{"compound": "vacancy left by removing one Si atom from the Si-terminated (110) surface of CrB-type YSi", "system": "non-reconstructed surface, lowest-γ termination", "method": "PBEsol", "remark": "the same calculation in r2SCAN missed its lab check on pure metals' adatoms; a lower path may exist; uses lower magnetic states in which it wasn't relaxed; this ideal face wouldn't be stable in equilibrium", "migration barrier (across [001]) [eV]": 2.56, "activation energy of diffusion, formation plus migration (across [001], stoichiometric crystal at 300 °C) [eV]": 2.98}
{"compound": "the gas-phase reaction VH4 + NH3 → VH3(NH2) + H2", "method": "transition-state theory on ωB97M(2)//PBE0-D3(BJ)", "remark": "not checked against measurements; the reactants first form a complex; the barrier from the reactants' complex may be much higher; at the collision or kT/h limit", "log10 of the rate per molecule in s⁻¹ under 100 Pa of the co-reactant (300 °C)": 7.0, "log10 of the rate per molecule in s⁻¹ under 100 Pa of the co-reactant (400 °C)": 6.9}
{"compound": "2H-MoTe2 (monolayer, free-standing), defect: V_Mo", "method": "dielectric-dependent range-separated hybrid r2SCAN", "remark": "the defect holds the carrier little better than the perfect sheet does; a charge is only barely stable; such values missed their lab check", "transition level above valence band (-1/-2) [eV]": 1.78, "transition level below conduction band (-1/-2) [eV]": 0.12, "transition level relative to the vacuum level (-1/-2) [eV]": -3.61}
{"compound": "zinc-blende InAs", "space_group": "F-43m", "system": "Fe on In's site, with the pure elements as reservoirs", "method": "r2SCAN+rVV10 with HSE06 band edges", "remark": "not checked against measurements", "formation energy with Fermi level in mid gap [eV]": 1.52, "most stable charge with Fermi level in mid gap [e]": 0.00}
{"compound": "clean W(100)", "system": "one impact of a neutral 8 eV He atom, normal impact, aim point at in-plane distances of 1.18 and 1.79 Å from two outermost-layer W atoms, sample at 0 K, depths referenced to the topmost host atom, negative outward", "method": "r2SCAN molecular dynamics", "remark": "one trajectory, not a mean", "kinetic energy of the slab (at 0.7 fs) [eV]": 0.00, "kinetic energy of the slab (at 4 fs) [eV]": 0.00, "kinetic energy of the slab (at 7.4 fs) [eV]": 0.00, "kinetic energy of the slab (at 10.8 fs) [eV]": 0.00, "kinetic energy of the slab (at 14.9 fs) [eV]": 0.04, "kinetic energy of the slab (at 20.1 fs) [eV]": 0.21}
{"compound": "reaction [In(H2O)6]³⁺ + C2H2N3⁻ ⇌ [In(C2H3N3)(OH)(H2O)4]²⁺ + H2O in aqueous solution", "system": "ligand, in any protonation state: 1,2,4-triazole", "method": "r2SCAN-D4/SMD//B3LYP-D4 with no outer waters", "remark": "the same calculation in ωB97M-V/SMD missed its lab check; the method's mean absolute error on like measurements is 8.8 log units", "log10 of the binding constant at 25 °C": 17.1}
{"compound": "reaction CH3N(CH3)CH2CHN(CH3)CH3* + O* → CH3N(CH3)CH2CN(CH3)CH3* + OH* on the Ni(111) surface", "method": "harmonic transition-state theory on rev-vdW-DF2", "remark": "this method missed its lab check on barriers", "log10 of the forward rate constant in s⁻¹ (200 °C, per site at unit coverages)": 1.3, "log10 of the forward rate constant in s⁻¹ (300 °C, per site at unit coverages)": 3.5, "log10 of the forward rate constant in s⁻¹ (400 °C, per site at unit coverages)": 5.0, "log10 of the backward rate constant in s⁻¹ (300 °C, per site at unit coverages)": 2.3}
{"compound": "InGaZnO4 (amorphous)", "system": "In atom (with a share of the trapped electrons; neighbours O at 2.07, 2.19, 2.33 and 2.43 Å; nearest metal In at 2.92 Å; 2.65 Å from the defect) at interstitial H (charge -1; as a hydroxyl; nearest metals Zn at 2.4 Å, Ga at 2.6 Å, In at 2.6 Å, In at 2.9 Å and Zn at 3.2 Å)", "method": "HSE06 on r2SCAN geometries", "remark": "such values missed their lab check, which had only other elements; a learned potential made the glass; it may ionize in a larger cell; metals trap two of the electrons, and in HSE06 such forms are almost never as stable as charge +1; includes a lasting rearrangement of the glass", "quadrupole coupling C_Q of ¹¹⁵In [MHz]": -376, "field-gradient asymmetry η": 0.26}
{"compound": "CuAu-I ordered In0.5Ga0.5As", "system": "In vacancy, total magnetization (μB): 1 for q = 0, 2 for q = -1", "method": "HISS", "remark": "this method missed its lab check", "transition level above valence band (0/-1) [eV]": 0.00, "transition level below conduction band (0/-1) [eV]": 0.94}
{"compound": "hydrogenated amorphous silicon carbonitride (SiCN:H) with 39% H (modelled as Si36N22C28H54)", "system": "reaction Si-C + NH3 → Si-NH2 + H-C of one molecule with one Si-C bond, at one 1.85 Å bond picked as typical, with the attacked Si bonded to 1 N and 3 C, and the leaving C to 1 H and 3 Si at angles of 104°, 111° and 116° to the bond", "method": "PBE0-D3(BJ) on r2SCAN+rVV10 geometries", "remark": "the same calculation in r2SCAN+rVV10 missed its lab check on reaction energies; the glass is a bond-switching model; other bonds change too", "reaction energy (from the free gas and the empty glass, negative if favourable) [eV]": 1.62}
{"compound": "the reaction H2* + F* → HF* + H* on Si-terminated C49-TiSi2(021) (axes a < c < b)", "method": "optB88-vdW//rev-vdW-DF2", "remark": "the same calculation in rev-vdW-DF2 missed its lab check", "activation barrier from the separately adsorbed reactants [eV]": 1.25}
{"compound": "4H-silicon carbide", "system": "Ti dopant on a C site, 4H structure, Ti relaxed to an interstitial-like position next to the vacant hexagonal carbon site, defect charge +2, excluding scattering by free carriers, mean over crystal directions", "method": "HSE06 (partly with r2SCAN force constants) + T-matrix and Boltzmann transport", "remark": "the same calculation in r2SCAN missed its lab check on dopants that give free carriers; the defect's scattering is probably a little low; from a small supercell, whose images affect the defect strongly", "threshold defect concentration (lowering the lattice thermal conductivity at 300 K by 10%) [cm⁻³]": 2.1e+18, "threshold defect concentration (lowering the lattice thermal conductivity at 300 K by 50%) [cm⁻³]": 3.6e+19}